Computed values

Within GGA-PBEsol, Pb₂TiHfO₆ (Amm2, #38) (6 GPa) is found to have a maximum first-shell O–neighbour separation r_max of 2.048 Å and a volume strain εV of -4.012 %.

CoSe (P63/mmc) was studied in PET-OMat-S (machine-learned potential) (remark: without LO-TO splitting), where its highest phonon wavenumber at q = 0 (without LO–TO splitting) equals 224 cm^-1.